DFT results

[r2SCAN on r2SCAN+rVV10 geometries] free-standing (100)-cut slab of Pbca TiO₂ (brookite) containing 6 layers of metal atoms, indexed on a 9.2 × 5.4 × 5.1 Å cell, with 4 H2O taken up on each face per 28 Å² cell (remark: not checked against measurements; these methods wrongly put other TiO2 phases below rutile): excess energy over bulk rutile (space group P42/mnm) and isolated H₂O at 0 K = -303.0 meV per cation, energy of the parent bulk crystal relative to bulk rutile (P42/mnm) = -28.7 meV per cation